Calculated properties

Compound & Symmetry & Functional & Result & experiment \\
\hline
PbP2O7 & R-3 & r2SCAN+rVV10 & volumetric mass density 4.50 g/cm3; energy above the convex hull of competing phases 40 meV/atom; cohesive energy E$_c$ 4.98 eV/atom & - \\
CuZnS$_2$ & P$\bar{4}$m2, no. 115 & r²SCAN & volumetric mass density 4.36 g/cm3; energy above the convex hull of competing phases 26 meV/atom; cohesive energy E$_c$ 3.43 eV/atom; total density of states (TDOS) at E$_F$ 0.47 per eV per atom & - \\
Hf$_3$Rh$_4$Cd$_2$ & I4/mmm, no. 139 & r2SCAN+rVV10 & volumetric mass density 12.55 g/cm3; energy above the convex hull of competing phases 7 meV/atom; cohesive energy E$_c$ 5.85 eV/atom; total density of states (TDOS) at E$_F$ 0.45 per eV per atom & - \\
OsAl$_{12}$ & Im$\bar{3}$, no. 204 & r²SCAN & volumetric mass density 4.10 g/cm3; energy above the convex hull of competing phases 8 meV/atom; cohesive energy E$_c$ 4.10 eV/atom; total density of states (TDOS) at E$_F$ 0.25 per eV per atom & - \\
Y4Ni2CdSn & I4/mcm & BEEF-vdW & volumetric mass density 5.99 g/cm3; total density of states (TDOS) at E$_F$ 1.18 per eV per atom & - \\
CsNi$_2$S$_2$ & I4/mmm, no. 139 & GGA-PBE & volumetric mass density 4.99 g/cm3; energy above the convex hull of competing phases 84 meV/atom; cohesive energy E$_c$ 3.87 eV/atom; total density of states (TDOS) at E$_F$ 1.02 per eV per atom & - \\
RbAu$_4$Sn$_5$ & I$\bar{4}$, no. 82 & r²SCAN & volumetric mass density 8.35 g/cm3; energy above the convex hull of competing phases 87 meV/atom; cohesive energy E$_c$ 3.20 eV/atom; total density of states (TDOS) at E$_F$ 0.38 per eV per atom & - \\
tetragonal VReSi4 & P4/mmm & GGA-PBEsol & volumetric mass density 7.67 g/cm3; total density of states (TDOS) at E$_F$ 0.17 per eV per atom & - \\
Co$_2$Ni$_3$IrP$_3$ & Amm2, no. 38 & DFT-LDA & volumetric mass density 9.81 g/cm3; total density of states (TDOS) at E$_F$ 0.24 per eV per atom & - \\
CaNi$_2$Ge$_2$ & I4/mmm, no. 139 & r²SCAN & volumetric mass density 6.15 g/cm3; energy above the convex hull of competing phases -43 meV/atom; cohesive energy E$_c$ 4.39 eV/atom; total density of states (TDOS) at E$_F$ 0.58 per eV per atom & - \\
TlS & Fm-3m & GGA-PBE & volumetric mass density 7.82 g/cm3; energy above the convex hull of competing phases 83 meV/atom; cohesive energy E$_c$ 2.71 eV/atom; total density of states (TDOS) at E$_F$ 0.63 per eV per atom & TlS (tetragonal, I4/mcm): density 7.62 g/cm³ \\
ordered PbI$_{1.5}$Br$_{0.5}$ & P3m1, no. 156 & r2SCAN+rVV10 & volumetric mass density 5.99 g/cm3; energy above the convex hull of competing phases 12 meV/atom; cohesive energy E$_c$ 2.81 eV/atom & - \\
rock-salt ThC & Fm$\bar{3}$m, no. 225 & r2SCAN+rVV10 & volumetric mass density 10.60 g/cm3; energy above the convex hull of competing phases -5 meV/atom; cohesive energy E$_c$ 7.50 eV/atom; total density of states (TDOS) at E$_F$ 0.41 per eV per atom & density 10.64 g/cm³ (X-ray density), cohesive energy 7.35 eV per atom (cubic, atomization energy from thermochemical data at 298 K) \\
Ba$_3$NiRh & P$\bar{6}$m2, no. 187 & r2SCAN+rVV10 & volumetric mass density 4.96 g/cm3; cohesive energy E$_c$ 3.59 eV/atom; total density of states (TDOS) at E$_F$ 0.32 per eV per atom & - \\
NiInSb & R$\bar{3}$m, no. 166 & r²SCAN & volumetric mass density 8.11 g/cm3; cohesive energy E$_c$ 3.36 eV/atom; total density of states (TDOS) at E$_F$ 0.441 per eV per atom & - \\
K2NiP & Cmcm & r²SCAN & volumetric mass density 2.53 g/cm3; cohesive energy E$_c$ 2.72 eV/atom; total density of states (TDOS) at E$_F$ 0.608 per eV per atom & - \\